Simulation summary

rev-vdW-DF2//r2SCAN+rVV10 run on a-InGaZnO4 surface, OH coverage 6.9 nm⁻², reaction O-In(NMe2)2* + H2O → O-In(NMe2)(OH)* + HNMe2 (co-reactant's ligand exchange; following O-H* + In(NMe2)3 → O-In(NMe2)2* + HNMe2; the grafted In is bonded to one O and one OH of the surface), 1.16 nm² cell (remark: not checked against measurements; one patch of a glass that a learned potential made) finished: energy of adsorption before reaction, with negative values for bound states = -0.64 eV, energy of the separated products relative to the separated reactants = 0.03 eV, reaction energy ΔE, separated reactants → separated products, at the most favorable site found = -0.26 eV, reaction energy to the adsorbed product state, referenced to the separated reactants, before desorption = -1.28 eV, product desorption energy = 1.31 eV
DFT-r2SCAN run on hexagonal ruthenium (Ru) (No. 194), shear displacement of 1/3[1-100] across the (0001) slip plane, under 3% compressive strain along the plane's normal, counting the work against that constant stress (remark: not checked against measurements) finished: unstable stacking fault energy γ_usf with relaxation only normal to the slip plane = 1255 mJ/m², position of the unstable stacking fault as a fraction of the slip vector (normal relaxation only) = 0.57, theoretical shear strength from the maximum slope of the γ-surface slip path, with relaxation only perpendicular to the slip plane = 22.76 GPa, γ-surface energy at the full slip vector, atoms relaxed only perpendicular to the slip plane = 846 mJ/m²
HSE06-D3//r2SCAN+rVV10 run on MeOH adsorbed on Si0.5Ge0.5(100)-(2×1), with one H on each dimer atom, coverage 0.82 per nm², intact (remark: not checked against measurements; one random arrangement of the alloy) finished: adsorption energy, defined as E(adsorbate/surface) − E(surface) − E(free adsorbate) = -0.30 eV
transition-state theory on r2SCAN+rVV10 run on clean W(110), reaction [C5H7O2]* + Ta(NMe2)5 → NMe2* + [C5H7O2]Ta(NMe2)4* (Ta(NMe2)5 = pentakis(dimethylamido)tantalum) at a full inhibitor layer of acetylacetone (enol) (bound by Hacac → C5H7O2* + ½ H2; 2.7 per nm²), 1.48 nm² cell, gas at 10 Pa (remark: not checked against measurements; from a constrained structure, not a true saddle; with estimated vibrations) finished: log₁₀ of the Arrhenius prefactor for the surface reaction starting from the adsorbed state, in s⁻¹, at 250 °C = 9.6, log10(k/s⁻¹) from the adsorbed state at 250 °C = -42.8